Simulation summary

crystal & symmetry & case & theory & remark & result \\
\hline
zinc-blende Si0.5Ge0.5(110) slab & No. 216 & H-capped slab of thickness 5.9 Å & DFT-LDA & - & electron affinity 3.38 eV \\
PbSnO2 & I-4m2 & - & vdW-DF2 & doubtful: it includes the strain energy of another functional's geometry & formation energy -1.32 eV/atom \\
Cd5HgS6 & No. 156 & antimony atom occupying a sulfur lattice site (site 1 of 6), 1 out of 18 & r²SCAN & - & computed widest gap near the Fermi level 0.651 eV; computed gap between filled and empty levels 0.000 eV \\
ordered In0.8Al0.2P0.4As0.6 & No. 5 & - & GGA-PBEsol & - & mean electron effective mass 0.04 m_e \\